Simulation summary

Calculations on the reaction SiH2Cl* + H* → SiH2* + HCl(g) (elimination from an adsorbed fragment; the group's Cl leaves with the other site's H, and its Si atom bonds to that site) at two bonded surface atoms (Si-SiH2Cl and Si-H) on otherwise hydrogen-covered silicon (110) surface (1.25 nm² cell) with r2SCAN+rVV10 yield a Cl-H distance at the transition state (a bond that the reaction forms) of 1.74 Å, a Si-Si distance at the transition state (a bond that the reaction forms) of 2.45 Å, a Si-Cl distance at the transition state (a bond that the reaction breaks) of 2.72 Å, a Si-H distance at the transition state (a bond that the reaction breaks) of 1.82 Å and a lower bound on the transition state's imaginary frequency of 630 cm-1.
With r2SCAN+rVV10, we obtain for the reaction Cl* + H* → HCl(g) (recombinative desorption) at the two atoms of one dimer (Ge-Cl and Ge-H) on otherwise H-covered Si0.5Ge0.5(001)-2×1, strained to the lattice of Si (−2.0%) (2.36 nm² cell) (remark: one random arrangement of the alloy) a Cl-H distance at the transition state (a bond that the reaction forms) of 1.41 Å, a Ge-H distance at the transition state (a bond that the reaction breaks) of 2.12 Å, a Ge-Cl distance at the transition state (a bond that the reaction breaks) of 2.65 Å and a lower bound on the transition state's imaginary frequency of 112 cm-1.
Calculations on the reaction SiH2Cl* → SiH* + HCl(g) (elimination from an adsorbed fragment; the group's Cl leaves with one of its own H atoms) at two bonded surface atoms (Ge-SiH2Cl and Ge-H) on otherwise hydrogen-covered germanium (110) surface (1.36 nm² cell) with r2SCAN+rVV10 yield a Cl-H distance at the transition state (a bond that the reaction forms) of 1.57 Å, a Si-Cl distance at the transition state (a bond that the reaction breaks) of 2.91 Å, a Si-H distance at the transition state (a bond that the reaction breaks) of 1.68 Å and a lower bound on the transition state's imaginary frequency of 457 cm-1.